Simulation summary

compound, system, method, remark, enthalpy relative to the separated reactants at 298 K [kJ/mol]
the reactant complex of the gas-phase protolysis Hf(CH3O)(OH)3 + H2O → Hf(OH)4 + CH3OH, singlet, r2SCAN-D4//ωB97X-D3(BJ), not checked against measurements, -54.2
"reactant-side complex (gas-phase ligand exchange, In(CH3)Cl2 + Al(CH3)3 → In(CH3)2Cl + Al(CH3)2Cl)", singlet, PW6B95-D3(BJ)//ωB97X-D3(BJ), not checked against measurements, -31.1
product complex for the gas-phase ligand-exchange reaction MoH3Cl2 + AlH3 → MoH4Cl + AlH2Cl, doublet, PBE0-D3(BJ)//ωB97X-D3(BJ), not checked against measurements, -198.3
intermediate of the gas-phase reaction CoCp2 + Si(OH)3(Si(OH)3) → Co(Si(OH)3)Cp + Si(OH)3(cyclo[CHCHCHCHCH]), "doublet, whose only reacting bonds are the old Co-C and the new Co-Si; second reactant: a molecular model of an oxygen vacancy, which is an Si-Si bond; surface modeled: silica", PBE0-D3(BJ)//ωB97X-D3(BJ), not checked against measurements, 30.6
InF3···PH3 precursor complex on the gas-phase protolysis pathway to In(PH2)F2 + HF, singlet, r2SCAN-D4//ωB97X-D3(BJ), not checked against measurements, -86.1
the product complex of the gas-phase protolysis SiF3OCH3 + CH3OH → SiF2(OCH3)2 + HF, singlet, PW6B95-D3(BJ)//ωB97X-D3(BJ), not checked against measurements, 3.8
reactant complex of the gas-phase abstraction Cu(hfac)(vtms) + CH3 → Cu(Si(CH2)(CH3)2(CHCH2))(hfac) + CH4, "doublet; hfac: hexafluoroacetylacetonate, vtms: vinyltrimethylsilane, SiC5H12", r2SCAN-D4//ωB97X-D3(BJ), not checked against measurements, -14.3
RhCl2I···HI precursor complex on the gas-phase protolysis pathway to RhClI2 + HCl, triplet, ωB97M-V//ωB97X-D3(BJ), not checked against measurements, -60.4
an intermediate of the gas-phase ligand exchange PtF6 + SiCl4 → PtClF5 + SiCl3F, "triplet, whose only reacting bonds are the old Pt-F and the new Si-F", r2SCAN-D4//ωB97X-D3(BJ), not checked against measurements; strong spin-orbit coupling is left out, -16.5
reactant complex of the gas-phase abstraction Sb(N(CH3)2)3 + NH2 → Sb(CH3NCH2)(N(CH3)2)2 + NH3, doublet, ωB97M-V//ωB97X-D3(BJ), not checked against measurements, -75.4